Calculated properties

Compound, Symmetry, Case, Method, Remark, Result
Rb₂Cu₂HfS₄, "C222, orthorhombic", uniaxially strained by +3% along [001], HSE06 hybrid DFT, -, longest distance from Hf to its first shell of neighbours 2.381 Å; mean transverse strain -0.578 %
HfNi₅, "Cmmm, orthorhombic", +3% (100) biaxial strain, r2SCAN meta-GGA, -, longest distance from Hf to its first shell of neighbours 2.687 Å; strain normal to the (100) plane -3.658 %
Hf₃SnO₈, "I-42m, tetragonal", -, r2SCAN meta-GGA, doubtful: the result may have an error that comes from the set-up or the analysis, longest distance from Hf to its first shell of neighbours 2.272 Å
ordered Hf₀.₅Zr₀.₂₅Ti₀.₂₅O₂, "Cmm2, orthorhombic", -, r2SCAN meta-GGA, -, longest distance from Hf to its first shell of neighbours 2.102 Å
ferroelectric orthorhombic hafnium oxide, -, +1% (100) biaxial strain, r2SCAN meta-GGA, -, longest distance from Hf to its first shell of neighbours 2.254 Å; strain normal to the (100) plane -0.662 %
Hf₂N₂S, "Immm, orthorhombic", uniaxially strained by -2.4% along [010], GGA-PBEsol, -, longest distance from Hf to its first shell of neighbours 2.122 Å; mean transverse strain 0.750 %
Ca2HfZrSbP3, Pm, at 4 GPa, r2SCAN meta-GGA, -, longest distance from Hf to its first shell of neighbours 2.847 Å; change in volume -4.627 %
Nb₅Hf, "C2/m, monoclinic", uniaxially strained by -1.5% along [100], r2SCAN meta-GGA, -, longest distance from Hf to its first shell of neighbours 3.371 Å
Sr2Hf3O8, C2/m, at 1.5 GPa, r2SCAN meta-GGA, -, longest distance from Hf to its first shell of neighbours 2.208 Å; change in volume -1.253 %
HfZr₂N, "C2, monoclinic", uniaxially strained by -0.5% along [100], r2SCAN meta-GGA, -, longest distance from Hf to its first shell of neighbours 2.237 Å; mean transverse strain 0.152 %
ordered YHf₀.₅Ti₁.₅Ir₂, "C222, orthorhombic", uniaxially strained by +0.8% along [100], r2SCAN meta-GGA, -, longest distance from Hf to its first shell of neighbours 2.616 Å; mean transverse strain -0.253 %
Na₂CaHfTe₄, "P2/m, monoclinic", under 8 GPa, HSE06 hybrid DFT, -, longest distance from Hf to its first shell of neighbours 2.870 Å; change in volume -16.19 %
strontium hafnate, "Cmcm, orthorhombic", -1.5% (010) biaxial strain, r2SCAN meta-GGA, -, longest distance from Hf to its first shell of neighbours 2.087 Å; strain normal to the (010) plane 1.286 %
ScHfZr₃, "Cm, monoclinic", +0.8% (001) biaxial strain, r2SCAN meta-GGA, -, longest distance from Hf to its first shell of neighbours 3.234 Å; strain normal to the (001) plane -0.804 %
monoclinic hafnium molybdate, "C2/c, monoclinic", +1% (001) biaxial strain, HSE06 hybrid DFT, -, longest distance from Hf to its first shell of neighbours 2.335 Å; strain normal to the (001) plane -0.731 %
ordered Hf₀.₅Ti₀.₅SiO₄, "C222, orthorhombic", -, r2SCAN meta-GGA, -, longest distance from Hf to its first shell of neighbours 2.116 Å
ordered Hf₀.₅Zr₀.₅O₂, "Cmmm, orthorhombic", under 6 GPa, r2SCAN meta-GGA, -, longest distance from Hf to its first shell of neighbours 2.074 Å; change in volume -2.542 %
hafnium triselenide, "P2₁/m, monoclinic", -1% (001) biaxial strain, r2SCAN+D3(BJ), -, longest distance from Hf to its first shell of neighbours 2.851 Å; strain normal to the (001) plane 0.502 %